Computed values

Q: What does r²SCAN give for MnPtAl (P63/mmc)?
A: The V/N is 14.9 A^3/atom.

Q: What does r²SCAN give for Y2SnS4 (R-3m)?
A: The V/N is 26.1 A^3/atom.